DFT results

Formula  Space group  Functional  Result
monoclinic IrSbSe4  C2/m  r2SCAN+rVV10  computed smallest direct band-gap energy Eg,dir 0.88 eV; computed band-gap energy (incl. SOC) 0.61 eV
hexagonal WTeSe  P-6m2  r2SCAN+rVV10 and r2SCAN  maximum longitudinal piezoelectric stress coefficient 0.05 C/m²; largest longitudinal piezoelectric charge coefficient 0.3 pC/N; maximum shear piezoelectric coefficient d 0.7 pC/N; magnitude of the piezoelectric charge constant under hydrostatic pressure 0.0 pC/N; longitudinal g_max 2.3 mV m/N; maximum k_t² 0.0 %